With DFT (LDA), we obtain for Pt3SeS5 (Cm) (remark: doubtful: it includes the strain energy of another functional's geometry) a ΔHf of -0.5 eV per atom. Calculations on the Nb-Mo-Ir-Al compound Nb2Mo4IrAl (Pm) with DFT-r2SCAN yield an a-axis length of 5.008 Å, a b lattice parameter of 5.018 Å and a unit cell dimension c of 5.051 Å. With DFT-r2SCAN, we obtain for the (11-20) surface of BaGeOsO6 (P312) (5.2 Å film) an electron affinity χ of 3.8 eV. Calculations on the (100) facet of scandium aluminum germanide ScAlGe (P4/nmm) (slab thickness = 15.4 Å) with HISS (remark: doubtful: it includes the strain energy of another functional's geometry) yield a γ_surf of 1.2 J/m^2.